Simulation summary

When an isolated rhodium adatom at an A step on Rh(111) is calculated with transition-state theory on RPBE with PBEsol's prefactor (remark: the same calculation in r2SCAN+rVV10 missed its lab check on barriers), the rate per path of hopping on the terrace (25 °C) is 6.7e+09 s⁻¹, the rate per path of hopping on the terrace (100 °C) is 2.2e+10 s⁻¹ and the rate per path of hopping on the terrace (250 °C) is 8.3e+10 s⁻¹.

We ran transition-state theory on PBEsol with r2SCAN+rVV10's prefactor on a single Ir adatom at a close-packed step of Cu(100) (remark: the same calculation in r2SCAN+rVV10 missed its lab check on barriers; the adatom is metastable, as it's lower once it enters or rearranges the surface) and found that its rate per path of hopping on the terrace (25 °C) is 1.2e-08 s⁻¹, its rate per path of hopping on the terrace (100 °C) is 0.00015 s⁻¹, its rate per path of hopping on the terrace (250 °C) is 6.9 s⁻¹ and its rate per path of hopping on the terrace (400 °C) is 2700 s⁻¹.

We ran transition-state theory on r2SCAN+rVV10 with PBEsol's prefactor on a single ruthenium adatom at the Cu-substituted A step (square microfacet) of Ru(0001), Cu in every third edge site (remark: this method missed its lab check on barriers; the program warned about an electronic state; the slab's magnetism may be an artefact; the added element's arrangement is assumed) and found that its rate per path of hopping on the terrace (25 °C) is 21 s⁻¹, its rate per path of hopping on the terrace (100 °C) is 3800 s⁻¹, its rate per path of hopping on the terrace (250 °C) is 1.4e+06 s⁻¹ and its rate per path of hopping on the terrace (400 °C) is 3.7e+07 s⁻¹.